Within LAK, RuCo2NiSi8 (R3m) (-1% biaxial strain in the (10-10) plane) is found to have a density of electronic states g(E) within roughly 0.4 eV on either side of the Fermi level of 0.297 states/eV per atom.
Within r²SCAN, TiNbN2 (Imma) is found to have a density of electronic states g(E) within roughly 0.4 eV on either side of the Fermi level of 0.425 states/eV per atom.
Within PBEsol, intermetallic Mn2AuZn (P4/mmm, No. 123) is found to have a density of electronic states g(E) within roughly 0.4 eV on either side of the Fermi level of 0.667 states/eV per atom and a largest on-site spin moment of 3.482 Bohr magnetons.
Within rev-vdW-DF2, C5Ge3Pb4Sn4 (P3m1, No. 156) is found to have a density of electronic states g(E) within roughly 0.4 eV on either side of the Fermi level of 0.312 states/eV per atom.
Co2Al5 (P63/mmc) (-1.5% biaxial strain in the (0001) plane) was studied in r²SCAN, where its density of electronic states g(E) within roughly 0.4 eV on either side of the Fermi level equals 0.246 states/eV per atom, its strain energy equals 6.127 meV/atom and its mean in-plane stress σ_∥ (positive = tensile) equals -4.863 GPa.
indium lithium oxide (InLiO) (Pmmm, No. 47) (external pressure of 9 GPa) was studied in WC, where its density of electronic states g(E) within roughly 0.4 eV on either side of the Fermi level equals 0.140 states/eV per atom.
Within PBEsol, As2Ga3In3N4 (P3m1, No. 156) ((10-10)-plane biaxial strain: +1%) is found to have a density of electronic states g(E) within roughly 0.4 eV on either side of the Fermi level of 0.086 states/eV per atom.
C7Ge3Si2 (Cm, No. 8) (+2.4% (100) biaxial strain, out-of-plane dimension fixed) was studied in r²SCAN, where its density of electronic states g(E) within roughly 0.4 eV on either side of the Fermi level equals 0.168 states/eV per atom.
Within rev-vdW-DF2, niobium tungsten molybdenum sulfide (NbWMo2S8) (Pmm2, No. 25) is found to have a density of electronic states g(E) within roughly 0.4 eV on either side of the Fermi level of 0.298 states/eV per atom.
intermetallic MgIr6Ga6 (P6/mmm, No. 191) was studied in PBEsol, where its density of electronic states g(E) within roughly 0.4 eV on either side of the Fermi level equals 0.620 states/eV per atom.
Ta3TiSi8 (C222) (-1.2% uniaxial strain along [010]) was studied in PBEsol, where its density of electronic states g(E) within roughly 0.4 eV on either side of the Fermi level equals 0.312 states/eV per atom, its strain energy equals 2.086 meV/atom and its uniaxial stress (+ tensile, − compressive) equals -3.868 GPa.
Within PBEsol, intermetallic Hf2Ag (Fmmm, No. 69) is found to have a density of electronic states g(E) within roughly 0.4 eV on either side of the Fermi level of 0.510 states/eV per atom.
Ag4BaBi4Hf2Sr (R3m, No. 160) was studied in PBEsol (remark: doubtful), where its density of electronic states g(E) within roughly 0.4 eV on either side of the Fermi level equals 0.546 states/eV per atom.
Within GFN1-xTB (tight binding), CGe7Si8 (F-43m, No. 216) ((001)-plane biaxial strain: -1%) is found to have a density of electronic states g(E) within roughly 0.4 eV on either side of the Fermi level of 0.182 states/eV per atom, a strain energy of 1.664 meV/atom and a mean in-plane stress σ_∥ (positive = tensile) of -1.215 GPa.
zirconium titanium nitride (ZrTi5N6) (C2/m, No. 12) was studied in LAK, where its density of electronic states g(E) within roughly 0.4 eV on either side of the Fermi level equals 0.411 states/eV per atom.
In8SSe6W (P3m1, No. 156) was studied in r²SCAN, where its density of electronic states g(E) within roughly 0.4 eV on either side of the Fermi level equals 0.278 states/eV per atom.